Simulation summary

dissociation of adsorbed CH$_{3}$C(O)$_{2}$CHC(CH)O into adsorbed CH$_{3}$C(O)$_{2}$CHC(C)O and H on Mo(110) by rev-vdW-DF2 (remark: this method missed its lab check) => reaction barrier measured from the adsorbed reactant 0.86 eV
elementary step Si(CH$_{3}$)$_{2}$(OH)* + * → Si(CH$_{3}$)(OH)* + CH$_{3}$* on Ru(0001) by r2SCAN+rVV10//rev-vdW-DF2 (remark: the same calculation in rev-vdW-DF2 missed its lab check) => reaction barrier measured from the adsorbed reactant 0.25 eV
breakdown of CH$_{2}$C(C)O already adsorbed on rhodium (111) into CH$_{2}$CO* and adsorbed C by RPBE//rev-vdW-DF2 => reaction barrier measured from the adsorbed reactant 0.39 eV
dissociation of adsorbed C$_{2}$H$_{5}$ into adsorbed C$_{2}$H$_{4}$ and H on Co(0001) by rev-vdW-DF2 (remark: this method missed its lab check) => reaction barrier measured from the adsorbed reactant 0.17 eV
formation of AlF* and CH$_{3}$CH(CH$_{2}$)CH$_{3}$* from Al(CH$_{3}$CH(CH$_{2}$)CH$_{3}$)F* on the Al$_{3}$Ta(110) surface terminated by aluminum by RPBE//rev-vdW-DF2 (remark: the saddle has no imaginary mode on a rigid slab) => reaction barrier measured from the adsorbed reactant 0.75 eV
loss of one H atom from adsorbed ScHBr$_{2}$ to the Al/Sc-terminated Al$_{3}$Sc(111) surface, leaving ScBr$_{2}$* and H* by optB88-vdW//rev-vdW-DF2 (remark: the same calculation in rev-vdW-DF2 missed its lab check) => reaction barrier measured from the adsorbed reactant 0.21 eV
MoBr$_{2}$* → MoBr* + Br* on the Si-terminated Mo$_{3}$Si(110) surface by rev-vdW-DF2 (remark: this method missed its lab check) => reaction barrier measured from the adsorbed reactant 0.40 eV
reaction CH3C* → CH3* + C* on Si-terminated hexagonal MoSi2(10-11) by RPBE//rev-vdW-DF2 => reaction barrier measured from the adsorbed reactant 1.99 eV